Calculated properties

At the HSE06-D3(BJ)//r2SCAN+rVV10 with a CCSD(T) cluster correction level, the etch step (*O)SiF3 + NH3(g) → *OH + SiF3(NH2)(g) (NH3 breaking the last Si-O back bond; once the site has reacted with 2 HF) on a-SiO₂ (4.1 OH/nm²) (Si center with bond distances of 1.56, 1.57 and 1.57 Å to F and 1.60 Å to O before reaction, 1.60 Å bond cleaved, 1.45 nm² simulation cell) (remark: r2SCAN+rVV10 missed its lab check on barriers; a higher saddle may lie on the way; one patch of a glass that a learned potential made; one site of one small amorphous model; the surface is metastable, as it has a lower form) shows an E_a (from the adsorbed state) of 1.78 eV, a transition-state energy minus the sum of the isolated reactant energies of 0.95 eV and a backward activation energy E_a,b (adsorbed products as reference) of 0.84 eV.
At the RPBE//r2SCAN+rVV10 level, the reaction SnCl4(g) + H* → SnCl3* + HCl(g) (exchange with a surface group; the two bonds swap partners) at a surface Si atom on Si(001)-(2×1):H (2.36 nm² surface cell) (remark: not checked against measurements; a higher saddle may lie on the way; other bonds change too) shows an E_a from the adsorbed state of 1.43 eV, a ΔE‡ measured from the infinitely separated reactants of 1.82 eV, an energy barrier of the reverse surface reaction, from adsorbed products of 1.53 eV and an overall reaction barrier, maximum energy rise from any state to a subsequent state, including product desorption of 1.82 eV.